DFT results

A free-standing 0.7 nm thick (110) film of TiAl [P4/mmm] (indices of the four-atom cell, 5 atomic layers, both faces Al-terminated, 300 K, current along [1-10]) was studied in DFT-r2SCAN (remark: not checked against measurements; magnetic here, unlike the bulk, perhaps spuriously; functionals differ widely on its moments), where its Sharvin conductance per unit width equals 6.74 G₀/nm, its ballistic conductance per unit area equals 0.743 ×10¹⁵ S/m², its ballistic G/A as a fraction of the bulk value equals 0.883, its relative conductivity σ/σ_bulk (constant-τ approximation, same τ for both) equals 1.04 and its percentage of ballistic conductance carried by majority-spin electrons equals 50 %.
I41/amd TiO2 (anatase) as a freestanding (101) slab 4 cation layers thick (double-sided adsorption, 2 NH3 per side per (2×1) cell of 39 Å²) was studied in r2SCAN+rVV10 (remark: not checked against measurements), where its mean bond length in cation plane 1 from each surface, averaged over both sides equals 1.943 Å and its mean bond length in cation plane 2 from each surface, averaged over both sides equals 1.944 Å.
Within one-shot HSE06 on r2SCAN+rVV10 orbitals and geometries, a freestanding 6-cation-layer (100) slab cleaved from bulk C2/m β-Ga2O3 (indices based on a 12.2 × 3.0 × 5.8 Å unit cell, 2×1 supercell, coverage of 1 H2O per 35 Å² on each side) (remark: not checked against measurements; sensitive to the arrangement of H; the k-mesh can miss a band edge) is found to have an E_vac − E_CBM(bulk) averaged over both faces of 3.27 eV.
AlMe2Cl adsorbed on Ru(0001), with a quarter layer of O in hcp hollows (2×2) (not dissociated, surface concentration 0.99E14 cm-2) was studied in r2SCAN+rVV10, where its shortest Cl(adsorbate)-Ru(surface) bond length equals 2.45 Å, its shortest Al(adsorbate)-O(surface) bond length equals 1.84 Å, its largest adsorption-induced change in Al-Cl bond length equals 0.227 Å and its largest adsorption-induced change in Al-C bond length equals 0.011 Å.